DFT results

compound	space group	system	functional	remark	result
Hf3TiTe8	R-3m	-	HSE06+D3(BJ)	-	density of states N(E) averaged over approximately E_F ± 0.4 eV 0.171 states/eV per atom
ordered Co2HfSi1.5Ge0.5	Amm2	-	PBEsol	doubtful: it relaxed to a cell whose proportions differ from the given one's by over 8%	ΔE_f -0.75 eV atom⁻¹
Pd2AuBi4	R-3m	(10-11) surface, 11.8 Å film	PBEsol	-	E_surf 0.59 J m⁻²
LiCaGaF6	P312	-	r2SCAN-L	doubtful: it includes the strain energy of another functional's geometry	ΔE_f -3.29 eV atom⁻¹
BeAg2SnSe4(100) surface	I-4	5.9 Å thin film	r2SCAN+rVV10	-	theoretical E_gap 0.20 eV
TaCo5(100) surface	Cmmm	7.1 Å thin film	LDA	doubtful: it includes the strain energy of another functional's geometry	E_surf 3.69 J m⁻²
Mg2Sn2GeO8(100) surface	C2/m	10.0 Å thin film	r2SCAN+rVV10	-	ionization potential 6.63 eV
Ti3Co2Cu	-	(110) thin film, ≈8 Å thick, Co → Ru substitution at the outermost Co sites	r2SCAN	-	density of states N(E) averaged over approximately E_F ± 0.2 eV 0.751 states/eV per atom